Computed values

[PBE+D3] thortveitite-type Cd2As2O7 (C2/m), (110)-oriented surface, thickness t = 16.7 Å: surface formation energy = 0.6 J/m2
[DFT (PBEsol)] MoRu (P-6m2), (11-20) surface, 4.1 Å film: surface formation energy = 3.0 J/m2
[DFT (LDA)] ScCu2N2I (P-6m2), (11-20) surface, 8.1 Å film (remark: doubtful: it includes the strain energy of another functional's geometry): surface formation energy = 0.8 J/m2
[PET-OMat-S (machine-learned potential)] TaMo (Cmmm), (100) surface, 8.0 Å film: surface formation energy = 3.0 J/m2
[MACE-MPA-0 (machine-learned potential)] Cu3AlIn2O6 (C2/m), (010)-oriented surface, thickness t = 4.7 Å: surface formation energy = 1.0 J/m2
[PET-OMat-S (machine-learned potential)] B2 CoAl, (110)-oriented surface, thickness t = 4.0 Å: surface formation energy = 2.1 J/m2
[DFT (PBEsol)] Sn4Ge3 (C2/m), (001)-oriented surface, thickness t = 18.5 Å (remark: doubtful: it includes the strain energy of another functional's geometry): surface formation energy = 0.5 J/m2
[MACE-MPA-0+D3(BJ) (machine-learned potential)] GaInO3 (R-3), (0001)-oriented surface, thickness t = 18.8 Å: surface formation energy = 1.5 J/m2
[SevenNet-0 (machine-learned potential)] TiNbN2 (P-6m2), (11-20)-oriented surface, thickness t = 4.4 Å: surface formation energy = 2.4 J/m2
[DFT (LDA)] MnGaSn (P4/nmm), (100) surface, 8.1 Å film: surface formation energy = 1.3 J/m2
[DFT (LDA)] TaGeSi (P3_212), (0001)-oriented surface, thickness t = 13.4 Å (remark: doubtful: it includes the strain energy of another functional's geometry): surface formation energy = 2.4 J/m2
[DFT (PBEsol)] ilmenite-type CdSnO3, (11-20)-oriented surface, thickness t = 8.2 Å: surface formation energy = 1.1 J/m2
[PET-OMat-S (machine-learned potential)] Ti2CoCu (P21/m), (010) surface, 4.5 Å film: surface formation energy = 2.1 J/m2
[DFT (PBEsol)] ordered Sr0.5Ca0.5Ni2As2 (C2/m), (010)-oriented surface, thickness t = 4.1 Å: surface formation energy = 0.9 J/m2
[PET-OMat-S (machine-learned potential)] NiSi2 (Fm-3m), (110) surface, 9.5 Å film: surface formation energy = 1.1 J/m2
[DFT (PBE)] WN (P6_3mc), (10-10)-oriented surface, thickness t = 7.6 Å: surface formation energy = 1.3 J/m2
[DFT (r2SCAN)] AlTaCSi (R3m), (11-20)-oriented surface, thickness t = 7.6 Å (remark: doubtful: it includes the strain energy of another functional's geometry): surface formation energy = 1.8 J/m2
[DFT (PBEsol)] ReRu (P-3m1), (10-10)-oriented surface, thickness t = 9.5 Å (remark: doubtful: it includes the strain energy of another functional's geometry): surface formation energy = 3.3 J/m2
[DFT (LDA)] PbSnSe2 (R-3m), (11-20)-oriented surface, thickness t = 8.7 Å (remark: doubtful: it includes the strain energy of another functional's geometry): surface formation energy = 0.4 J/m2
[DFT (LDA)] GaAl4As5 (Imm2), (100) surface, 4.0 Å film (remark: doubtful: it includes the strain energy of another functional's geometry): surface formation energy = 0.7 J/m2
[DFT (LDA)] CaIn2 (P6_3/mmc), (11-20)-oriented surface, thickness t = 9.7 Å (remark: doubtful: it includes the strain energy of another functional's geometry): surface formation energy = 1.1 J/m2
[DFT (LDA)] RuNiCu3 (I4mm), (110)-oriented surface, thickness t = 3.6 Å (remark: doubtful: it includes the strain energy of another functional's geometry): surface formation energy = 2.7 J/m2
[DFT (PBEsol)] ordered Mg0.2Cd0.2Zn0.6Se (Imm2), (100)-oriented surface, thickness t = 8.2 Å: surface formation energy = 0.4 J/m2
[MACE-MPA-0 (machine-learned potential)] CsGaS2-mC16 (C2/c), (001)-oriented surface, thickness t = 16.6 Å: surface formation energy = 0.4 J/m2